{"formula": "Ge(001)-(2×1) with no spectator adsorbates around the reaction site", "case": "reaction BCl2* → BCl* + Cl* (decomposition of an adsorbed fragment; the group's Cl moves to a surface Ge atom that is three or more bonds from its site, and its B atom bonds to a surface Ge atom that is bonded to its site) at neighbouring atoms of two dimers in one row (Ge-BCl2 and Ge-Cl), 2.56 nm² simulation cell", "xc": "r2SCAN+rVV10", "remark": "other bonds change too", "Cl-Ge bond length of the newly formed bond in the product [Å]": 2.18, "B-Ge bond length of the newly formed bond in the product [Å]": 2.00}